First-principles data

The (110) surface of BaGa2O4 (Cmc21) (ending in GaO2 over Ba, from the bulk band edges) was studied in r2SCAN meta-GGA, where its electron affinity equals 3.31 eV.
Within r²SCAN with HSE06 band edges, a vanadium-on-Lu antisite defect in zircon-type lutetium orthovanadate is found to have an emission width at 300 K (electron capture at charge +1) of 0.60 eV.
BaSn2Sb2 (0001) (R-3m, #166) (terminated by Sn over Sb) was studied in r²SCAN+rVV10, where its surface energy equals 0.35 J/m².
A neutral vacancy on the Sn sublattice in zinc tin antimonide (I-42d, #122) (Sn-rich) was studied in r²SCAN+rVV10 (remark: ends as Sb on Sn's site beside a vacancy of Sb), where its formation energy equals 1.62 eV.